triclinic C17H19IN2O in P-1 by r2SCAN + SOC → r2SCAN E_g w/ SOC 2.30 eV
orthorhombic CaAg2GeS4 in I222 by r2SCAN + SOC → r2SCAN E_g w/ SOC 0.67 eV
Rb4AgF5 in I4 by r2SCAN + SOC → r2SCAN E_g w/ SOC 3.25 eV
C4H8N4O2 in P-1 by r2SCAN + SOC → r2SCAN E_g w/ SOC 4.08 eV
orthorhombic Cs2TiTe3 in Cmcm by r2SCAN + SOC → r2SCAN E_g w/ SOC 0.63 eV
K2LaCl5 in Pnma by r2SCAN + SOC → r2SCAN E_g w/ SOC 4.71 eV
monoclinic C15H14N2O4 in C2/c by r2SCAN + SOC → r2SCAN E_g w/ SOC 3.49 eV
monoclinic LaAcCrN4 in P21/m by r2SCAN + SOC → r2SCAN E_g w/ SOC 2.05 eV
triclinic C10H14N3NaO5S in P-1 by r2SCAN + SOC → r2SCAN E_g w/ SOC 2.75 eV
Li3YBi2Se6 in C2/m by r2SCAN + SOC → r2SCAN E_g w/ SOC 1.38 eV
Na3In2(PO4)3 in C2/c by r2SCAN + SOC → r2SCAN E_g w/ SOC 4.23 eV
monoclinic ordered SnSe1.5S0.5 in Pm by r2SCAN + SOC → r2SCAN E_g w/ SOC 0.96 eV
cubic Rb2KAsF6 in Fm-3m by r2SCAN + SOC → r2SCAN E_g w/ SOC 4.95 eV
post-aragonite SrCO3 by r2SCAN + SOC → r2SCAN E_g w/ SOC 5.32 eV
monoclinic C10H16BrCuN4Se2 in C2/c by r2SCAN + SOC → r2SCAN E_g w/ SOC 3.12 eV
hexagonal RbCdAs in P63/mmc by r2SCAN + SOC → r2SCAN E_g w/ SOC 0.13 eV
monoclinic AgNb2PS10 in C2/c by r2SCAN + SOC → r2SCAN E_g w/ SOC 1.56 eV
triclinic C28H26Cl6N4Pt in P-1 by r2SCAN + SOC → r2SCAN E_g w/ SOC 2.40 eV
tetragonal AcAgOSe in P4/nmm by r2SCAN + SOC → r2SCAN E_g w/ SOC 1.35 eV
trigonal KNaCeF6 in P-3 by r2SCAN + SOC → r2SCAN E_g w/ SOC 2.71 eV
hexagonal Rb3Rh2Br9 in P63/mmc by r2SCAN + SOC → r2SCAN E_g w/ SOC 1.31 eV
BiNbO4 in C2/c by r2SCAN + SOC → r2SCAN E_g w/ SOC 2.70 eV [experimental value: BiNbO4 (phase not stated): band gap = 2.6 eV]
monoclinic C6H8CdI2N4 in C2/c by r2SCAN + SOC → r2SCAN E_g w/ SOC 3.75 eV
cubic CaIn2O4 in Fd-3m by r2SCAN + SOC → r2SCAN E_g w/ SOC 2.64 eV [experimental value: CaIn2O4 (Pnma): band gap = 3.2 eV (powder, approximate, RuO2-loaded photocatalyst)]
monoclinic Y2OI3 in C2/m by r2SCAN + SOC → r2SCAN E_g w/ SOC 0.58 eV
trigonal NaTl3Be2F8 in P-3m1 by r2SCAN + SOC → r2SCAN E_g w/ SOC 4.34 eV
MgTiF6 in Fm-3m by r2SCAN + SOC → r2SCAN E_g w/ SOC 5.16 eV
orthorhombic NaTlBr4 in Cmcm by r2SCAN + SOC → r2SCAN E_g w/ SOC 1.83 eV
monoclinic Pb2CdO2F2 in C2/m by r2SCAN + SOC → r2SCAN E_g w/ SOC 2.56 eV
triclinic C26H32N2 in P-1 by r2SCAN + SOC → r2SCAN E_g w/ SOC 1.86 eV
tetragonal RbBe4P3 in P4/mmm by r2SCAN + SOC → r2SCAN E_g w/ SOC 1.08 eV
monoclinic ordered CsBr0.4Cl0.6 in C2/m by r2SCAN + SOC → r2SCAN E_g w/ SOC 5.04 eV